[LDA] Cs2NiH4 in #139: elastic Debye temperature θD = 131.9 K
[r²SCAN] HfTi3Ge2 in #42: elastic Debye temperature θD = 380.8 K
[PBEsol] SrLaAgTe3 in #11: elastic Debye temperature θD = 184.5 K, harmonic mean of the directional hole effective masses = 0.396 m₀
[PET-MAD-S 1.6 (machine-learned potential)] CuSbSF2 in Cmcm: elastic Debye temperature θD = 207.2 K